Computed values

Formula	Symmetry	System	Method	Result
orthorhombic Fe$_{2}$RuTe$_{6}$	Pnnm	temperature: 300	Boltzmann equation in PET-MAD, on a structure that the potential relaxed and DFT didn't	relative coherence contribution to the lattice thermal conductivity at 300 K (BTE, machine-learned potential) 2 %; MLIP-BTE ratio of four-phonon to total scattering for heat-conducting modes at T = 300 K 3 %; thermal-conductivity-weighted median phonon mean free path at 300 K from the BTE with a machine-learning interatomic potential 73.5 nm; κ$_{ph}$(300 K) along a from Boltzmann transport with a machine-learned force field 13.60 W/mK; bb component of the lattice thermal conductivity tensor at 300 K (BTE with MLIP force constants) 13.15 W/mK; phonon thermal conductivity along the c axis at 300 K from the BTE with an ML potential 10.93 W/mK
orthorhombic K$_{2}$SiP$_{2}$	Ibam	temperature: 300	Boltzmann equation in PET-MAD, on a structure that the potential relaxed and DFT didn't	relative coherence contribution to the lattice thermal conductivity at 300 K (BTE, machine-learned potential) 6 %; MLIP-BTE ratio of four-phonon to total scattering for heat-conducting modes at T = 300 K 11 %; thermal-conductivity-weighted median phonon mean free path at 300 K from the BTE with a machine-learning interatomic potential 8.6 nm
orthorhombic BiAuO$_{3}$	Pnma	temperature: 300	Boltzmann equation in PET-MAD, on a structure that the potential relaxed and DFT didn't	relative coherence contribution to the lattice thermal conductivity at 300 K (BTE, machine-learned potential) 6 %; MLIP-BTE ratio of four-phonon to total scattering for heat-conducting modes at T = 300 K 9 %; thermal-conductivity-weighted median phonon mean free path at 300 K from the BTE with a machine-learning interatomic potential 26.0 nm
tetragonal NaLaGe$_{2}$N$_{4}$	I-4	temperature: 300, grain: 20	Boltzmann equation in PET-MAD, on a structure that the potential relaxed and DFT didn't	relative coherence contribution to the lattice thermal conductivity at 300 K (BTE, machine-learned potential) 4 %; MLIP-BTE ratio of four-phonon to total scattering for heat-conducting modes at T = 300 K 8 %; thermal-conductivity-weighted median phonon mean free path at 300 K from the BTE with a machine-learning interatomic potential 60.9 nm; average lattice thermal conductivity at 300 K for a grain size of 20 nm (BTE, machine-learning potential) 2.88 W/mK
rhombohedral In$_{6}$MoO$_{12}$	R-3	temperature: 300	Boltzmann equation in PET-MAD, on a structure that the potential relaxed and DFT didn't	relative coherence contribution to the lattice thermal conductivity at 300 K (BTE, machine-learned potential) 40 %; MLIP-BTE ratio of four-phonon to total scattering for heat-conducting modes at T = 300 K 8 %; thermal-conductivity-weighted median phonon mean free path at 300 K from the BTE with a machine-learning interatomic potential 6.9 nm
CaZr2I4Br2	P-3m1	temperature: 300	Boltzmann equation in PET-MAD, on a structure that the potential relaxed and DFT didn't	relative coherence contribution to the lattice thermal conductivity at 300 K (BTE, machine-learned potential) 1 %; MLIP-BTE ratio of four-phonon to total scattering for heat-conducting modes at T = 300 K 7 %; thermal-conductivity-weighted median phonon mean free path at 300 K from the BTE with a machine-learning interatomic potential 57.2 nm
cubic Sc$_{2}$WN$_{4}$	Fd-3m	temperature: 300, grain: 50	Boltzmann equation in PET-MAD, on a structure that the potential relaxed and DFT didn't	relative coherence contribution to the lattice thermal conductivity at 300 K (BTE, machine-learned potential) 2 %; MLIP-BTE ratio of four-phonon to total scattering for heat-conducting modes at T = 300 K 2 %; thermal-conductivity-weighted median phonon mean free path at 300 K from the BTE with a machine-learning interatomic potential 146.0 nm; average lattice thermal conductivity at 300 K for a grain size of 50 nm (BTE, machine-learning potential) 8 W/mK
rhombohedral In$_{7}$GeIrO$_{7}$	R3m	temperature: 300	Boltzmann equation in PET-MAD, on a structure that the potential relaxed and DFT didn't	relative coherence contribution to the lattice thermal conductivity at 300 K (BTE, machine-learned potential) 5 %; MLIP-BTE ratio of four-phonon to total scattering for heat-conducting modes at T = 300 K 10 %; thermal-conductivity-weighted median phonon mean free path at 300 K from the BTE with a machine-learning interatomic potential 88.7 nm
orthorhombic BaMgZnS$_{3}$	Cmcm	temperature: 300	Boltzmann equation in PET-MAD, on a structure that the potential relaxed and DFT didn't	relative coherence contribution to the lattice thermal conductivity at 300 K (BTE, machine-learned potential) 10 %; MLIP-BTE ratio of four-phonon to total scattering for heat-conducting modes at T = 300 K 8 %; thermal-conductivity-weighted median phonon mean free path at 300 K from the BTE with a machine-learning interatomic potential 8.6 nm
La3AgSiSe7	P63	temperature: 300	Boltzmann equation in PET-MAD, on a structure that the potential relaxed and DFT didn't	relative coherence contribution to the lattice thermal conductivity at 300 K (BTE, machine-learned potential) 16 %; MLIP-BTE ratio of four-phonon to total scattering for heat-conducting modes at T = 300 K 10 %; thermal-conductivity-weighted median phonon mean free path at 300 K from the BTE with a machine-learning interatomic potential 17.1 nm
rhombohedral RbAgF$_{6}$	R-3	temperature: 300	Boltzmann equation in PET-MAD, on a structure that the potential relaxed and DFT didn't	relative coherence contribution to the lattice thermal conductivity at 300 K (BTE, machine-learned potential) 25 %; MLIP-BTE ratio of four-phonon to total scattering for heat-conducting modes at T = 300 K 31 %; thermal-conductivity-weighted median phonon mean free path at 300 K from the BTE with a machine-learning interatomic potential 3.7 nm
CaIBr	Pnma	temperature: 300	Boltzmann equation in PET-MAD, on a structure that the potential relaxed and DFT didn't	relative coherence contribution to the lattice thermal conductivity at 300 K (BTE, machine-learned potential) 9 %; MLIP-BTE ratio of four-phonon to total scattering for heat-conducting modes at T = 300 K 20 %; thermal-conductivity-weighted median phonon mean free path at 300 K from the BTE with a machine-learning interatomic potential 13.8 nm
rhombohedral Li$_{2}$BeBrCl$_{3}$	R-3	temperature: 300	Boltzmann equation in PET-MAD, on a structure that the potential relaxed and DFT didn't	relative coherence contribution to the lattice thermal conductivity at 300 K (BTE, machine-learned potential) 52 %; MLIP-BTE ratio of four-phonon to total scattering for heat-conducting modes at T = 300 K 29 %; thermal-conductivity-weighted median phonon mean free path at 300 K from the BTE with a machine-learning interatomic potential 2.1 nm
rhombohedral RbBiTe$_{2}$	R-3m	temperature: 300	Boltzmann equation in PET-MAD, on a structure that the potential relaxed and DFT didn't	relative coherence contribution to the lattice thermal conductivity at 300 K (BTE, machine-learned potential) 12 %; MLIP-BTE ratio of four-phonon to total scattering for heat-conducting modes at T = 300 K 15 %; thermal-conductivity-weighted median phonon mean free path at 300 K from the BTE with a machine-learning interatomic potential 7.8 nm
trigonal RbZnAlP$_{2}$	P3m1	temperature: 300	Boltzmann equation in PET-MAD, on a structure that the potential relaxed and DFT didn't	relative coherence contribution to the lattice thermal conductivity at 300 K (BTE, machine-learned potential) 1 %; MLIP-BTE ratio of four-phonon to total scattering for heat-conducting modes at T = 300 K 10 %; thermal-conductivity-weighted median phonon mean free path at 300 K from the BTE with a machine-learning interatomic potential 20.5 nm
orthorhombic HgCdSn$_{2}$O$_{6}$	Pmn2$_{1}$	temperature: 300	Boltzmann equation in PET-MAD, on a structure that the potential relaxed and DFT didn't	relative coherence contribution to the lattice thermal conductivity at 300 K (BTE, machine-learned potential) 19 %; MLIP-BTE ratio of four-phonon to total scattering for heat-conducting modes at T = 300 K 14 %; thermal-conductivity-weighted median phonon mean free path at 300 K from the BTE with a machine-learning interatomic potential 13.5 nm